{"compound": "Al₂PAs", "space_group": "R3m", "system": "substitutional Zn on the Al site (next to 3 As and 1 P), 1 out of 16", "method": "LDA", "remark": "doubtful: it includes the strain energy of another functional's geometry", "substitutional energy [eV]": 1.30}
{"compound": "NbH", "space_group": "I4/mmm", "system": "substitutional Ta on the Nb site, 1 out of 16", "method": "r2SCAN", "remark": "doubtful: the cells may differ in a second way, such as a distortion that only some of them made, so their differences needn't come from the stated change", "substitutional energy [eV]": 0.10}
{"compound": "GaAlP₂", "space_group": "Pmc2₁", "system": "substitutional C on the P site (site 1 of 2), 1 out of 16", "method": "r2SCAN", "substitutional energy [eV]": 2.72}
{"compound": "KFeCl₄", "space_group": "P2₁/c", "system": "substitutional Se on the Cl site (site 2 of 4), 1 out of 16", "method": "PBEsol", "substitutional energy [eV]": 2.25}
{"compound": "In₃Al₂As₄Sb", "space_group": "P1", "system": "substitutional Ge on the In site (site 1 of 3), 1 out of 9", "method": "PBEsol", "remark": "doubtful", "substitutional energy [eV]": 0.98}
{"compound": "InGaZnO₄", "space_group": "R3m", "system": "substitutional F on the O site (next to 3 In and 1 Zn), 1 out of 16", "method": "r²SCAN+D3(BJ)-ATM", "substitutional energy [eV]": 0.37}
{"compound": "SnSi₁₃", "space_group": "R3", "system": "substitutional B on the Si site (site 4 of 5), 1 out of 26", "method": "r2SCAN", "substitutional energy [eV]": 0.89}
{"compound": "InAlP₂", "space_group": "P1", "system": "substitutional Sn on the Al site (site 4 of 4), 1 out of 8", "method": "PBE", "remark": "doubtful", "substitutional energy [eV]": 1.95}